Simulation summary

The vacancy-N pair (V_Al–N_O) in theta-Al2O3 (charge 0, spin 1, on the Al site with 4 O at a mean 1.77 Å and the O site with 3 Al at a mean 1.83 Å, about Cs symmetry, nucleus: Al with 6 O at 1.89 to 1.98 Å, part of the defect, 3.75 Å from the atom with the most spin) was studied in DD-PBE0 on HSE06 geometries (remark: the isotropic part lacks core polarization), where its isotropic component of the aluminum-27 hyperfine interaction equals -0.07 MHz and its b(²⁷Al) = (A∥ − A_iso)/2 equals 0.36 MHz. Within B2GP-PLYP-D3(BJ)//ωB97X-D3(BJ), the Cr(CO)3(NH3)⁻ + CO channel of dissociative attachment to Cr(CO)4(NH3) in the gas phase (remark: not checked against measurements; the double hybrid and the other functionals disagree; spin-contaminated) is found to have a reaction threshold energy from thermochemistry at 0 K of 2.30 eV. polar orthorhombic Hf0.25Zr0.75O2 (space group 29) with a cation-site Ge fraction of 3.12% (stress-free, one quasi-random Zr24Hf7GeO64 cell, uniform polarization reversal with oxygen crossing the cation planes, through Pbcm) was studied in HSE06 on r2SCAN+rVV10 geometries (remark: not checked against measurements), where its ferroelectric switching barrier equals 178.1 meV per formula unit. Within harmonic transition-state theory on r2SCAN+rVV10//rev-vdW-DF2, the reaction Ni(tmeda)Cl* + AlH(CH3)2Cl* → NiH(tmeda)Cl* + Al(CH3)2Cl* on Al-terminated Ni2Al3(10-11) (tmeda: tetramethylethylenediamine) (remark: the same calculation in rev-vdW-DF2 missed its lab check on barriers; the barrier may be far too high, as the path may not begin at the reactant's lowest pose) is found to have a log10(kf/s⁻¹) at 200 °C, per site at unit coverages of 1.3, a log10(kf/s⁻¹) at 300 °C, per site at unit coverages of 3.0, a log10(kf/s⁻¹) at 400 °C, per site at unit coverages of 4.1 and a lg(k_rev/s⁻¹) at 300 °C, site-normalised, unit coverages of 3.4. A Hf atom (bonded to 6 O at 1.92 to 2.35 Å; 3.4 Å from the defect's centre; 1.2 Å into the monoclinic HfO2 from the interface) at an O vacancy (charge 0; 3.4 Å into the monoclinic HfO2 from the interface) in a stack of monoclinic HfO2(001) on amorphous SiO2 was studied in r2SCAN ΔSCF on HSE06 geometries (remark: atoms' shifts narrowly missed their lab check; one small model of the interface; the frozen core made Hf's shifts 21% too large in test molecules), where its Hf 4f BE shift vs. the same atom without the defect equals -0.19 eV. Within r²SCAN, a single Ge vacancy in the near-interface region of GeO2 on (001)-oriented Ge (0.9 Å into the Ge from interface 1, at a site bonded to 2 Ge + 2 O, Fermi level at the VBM of Ge, against Ge) (remark: one site in one model; includes a wider rearrangement of the stack; not converged with the cell's size; not checked against measurements) is found to have a formation energy of the defect with charge q = -2 of 2.06 eV and a formation energy of the defect with charge q = -3 of 2.69 eV. Within LAK with a full core hole on r2SCAN geometries, an O atom (neighbours Zn at 1.98 Å (which has 4 O), Zn at 1.98 Å (4 O), Zn at 2.01 Å (4 O), Zn at 2.03 Å (4 O); 2.69 Å from the defect) at an O vacancy (charge +2; the missing O was bonded to 1 Ga and 2 Zn; nearest metals Zn at 1.9 Å, Ga at 2.4 Å, Zn at 2.4 Å, Ga at 2.7 Å and Zn at 2.8 Å) in amorphous Ga-Zn mixed oxide with a molar Ga-to-Zn ratio of 1:1 (1 eV broadening, energy scale calibrated to ZnO's measured peak) (remark: such values missed their lab check; a learned potential made the glass) is found to have an O K-edge absorption onset at a cross section of 0.25 Mb of 531.99 eV, an intensity-weighted mean energy of the O K-edge absorption (528–548 eV) of 538.44 eV, a 1st peak energy in O K-XANES (of 3 peaks) of 533.7 eV, an E_peak (O K-edge XAS, 2nd of 3 peaks) of 538.7 eV and an energy of the 3rd of 3 peaks in the O K-edge XAS spectrum of 543.7 eV. A knocked-on oxygen atom in N2OSi2 (sinoite structure, axes c < b < a, bonded to 2 Si, 200-atom cell at 0 K, kicked about 3° off [100], 18° from pointing at a bonded neighbour, on a line that passes 0.5 Å from the Si atom 1.6 Å ahead) was studied in r2SCAN molecular dynamics, where its greatest distance of the primary recoil atom from its original site for an initial kinetic energy of 32.6 eV equals 3.25 Å and its greatest distance of the primary recoil atom from its original site for an initial kinetic energy of 35.7 eV equals 3.99 Å. The band of the O-C stretch of CH2 bonded to two Mo and O (one mode per cell) at the reacting site after the step OMe* → H2C=O* + H* (earlier: OMe is adsorbed alone) on bare molybdenum (110) substrate (1.1 nm² cell) was studied in GGA-PBEsol (remark: not checked against measurements; the product may have lower forms), where its infrared intensity per cell for polarization perpendicular to the surface equals 0.4 km/mol. Within GGA-PBEsol, the band of the Si-O stretch of OH bonded to Si (the lower in wavenumber of 2 such; 6 modes per cell) at the reacting site before the step O-H* + Hf(NMe2)4 → O-Hf(NMe2)3* + HNMe2 on 4H-SiC(0001) passivated with one OH group per surface silicon (1.0 nm² cell) (remark: an idealized termination) is found to have an intensity-weighted ⟨ν̃_harm⟩ of 834 cm⁻¹. Within r2SCAN+rVV10, the band of the Si-C stretch of CH3 bonded to Si (mixed with the motion of the slab's own bonds; one mode per cell) at the reacting site after the step O-H* + SiMe3Cl → O-SiMe3* + HCl on amorphous SiO2 slab bearing 4.1 OH per square nanometer of surface (1.5 nm² cell) (remark: one small patch, and a learned potential made the glass; the product may have lower forms; less sure, as it couples to atoms that were held) is found to have a contribution of the assigned motion to the band of 23 %. Within optB86b-vdW on r2SCAN geometries, vacancy-assisted Hf migration in Al2Pt (space group Fm-3m, #225) (on Al's site, paired with a vacancy of Al) (remark: not checked against measurements) is found to have a solute–vacancy binding energy (positive = attractive) of 0.18 eV.